DFT (LDA) predicts that a neutral Vac$_{Ga}$ center in InGaAlP$_3$ in Cm, No. 8 (relative to the pure elements, supercell of 36 atoms) (remark: doubtful: it includes the strain energy of another functional's geometry) has a formation energy E$_f$ of 4.77 eV.
PET-OMat-S (machine-learned potential) gives a neutral H interstitial in MoAs2 in I4/mmm (27-atom cell, As-rich) (remark: doubtful: it includes the strain energy of another functional's geometry) a formation energy E$_f$ of 2.45 eV.
PBE+D3(BJ) predicts that a neutral Bi$_{Se}$ center (site 3 of 3) in nevskite (BiSe) (Bi-rich limit, 36-atom supercell) (remark: doubtful) has a formation energy E$_f$ of 0.18 eV.
DFT-PBE gives a neutral Vac$_{Pb}$ center in CaNi$_4$PbSi$_2$ in P$\bar{6}$m2, No. 187 (relative to the pure elements, supercell of 32 atoms) (remark: doubtful: it includes the strain energy of another functional's geometry) a formation energy E$_f$ of 1.25 eV.
PBE+D3(BJ) predicts that a neutral Se vacancy (site 5 of 5) in In2Ga6Se5S3 in P3m1 (48-atom cell, from the pure elements) has a formation energy E$_f$ of 2.81 eV.
optB88-vdW predicts that a neutral Li$_{i}$ center in NaOH in Pbcm, No. 57 (relative to the pure elements, supercell of 24 atoms) (remark: doubtful: it includes the strain energy of another functional's geometry) has a formation energy E$_f$ of 1.29 eV.
BLYP gives a neutral Vac$_{Sr}$ center in SrSnP in P4/nmm, No. 129 (relative to the pure elements, supercell of 24 atoms) (remark: doubtful: it includes the strain energy of another functional's geometry) a formation energy E$_f$ of 3.72 eV.
PET-OMat-S (machine-learned potential) predicts that a neutral C$_{i}$ center in R8 Ge (relative to the pure elements, supercell of 32 atoms) has a formation energy E$_f$ of 2.89 eV.
PET-OMat-S (machine-learned potential) predicts that a neutral C$_{Co}$ center in CoC$_2$N$_2$S$_2$ in C2/m, No. 12 (relative to the pure elements, supercell of 28 atoms) (remark: doubtful: it includes the strain energy of another functional's geometry) has a formation energy E$_f$ of 4.73 eV.
DFT (r2SCAN) gives a neutral K vacancy in CsKTl2O2 in P-1 (36-atom cell, from the pure elements) a formation energy E$_f$ of 2.55 eV.
DFT-PBE gives a neutral Cu$_{Sb}$ center (5-fold site) in SrCu$_2$Sb$_2$ in P4/nmm, No. 129 (relative to the pure elements, supercell of 30 atoms) a formation energy E$_f$ of 1.59 eV.
DFT (r2SCAN) predicts that a neutral Vac$_{W}$ center in NbWAlC in P$\bar{6}$m2, No. 187 (relative to the pure elements, supercell of 32 atoms) has a formation energy E$_f$ of 1.13 eV.